Computed values

GAM predicts that Se_S (site 1 of 3) in a sheet of AlInS₃ (substituted fraction x = 1/24) has an ionization potential of 6.8 eV.
DFT-PBEsol predicts that the (112̄0) surface of HgAsP (R3m) (5.1 Å thick film) has an ionization potential of 4.5 eV.
DFT-PBEsol gives the (110) surface of CsO (Cmce) (8.0 Å thick film) an ionization potential of 2.0 eV.
OFR2 predicts that a two-dimensional (2D) nanosheet of PtSnO₄ (C2/m) (3-layer stack) has an ionization potential of 7.2 eV.
AM05 gives the (112̄0) surface of CaMg₂PBi (P3m1) (4.5 Å thick film) an ionization potential of 4.1 eV.
DFT-PBEsol gives the (010) surface of In₂Cs₂As₂O (C2/m) (10.8 Å thick film) an ionization potential of 3.9 eV.
DFT-PBEsol predicts that a two-dimensional (2D) nanosheet of ZrS₃ has an ionization potential of 5.9 eV.
rVV10 gives the (10-10) surface of Rb2CdSnCl6 (R-3) (6.6 Å film) an ionization potential of 5.9 eV.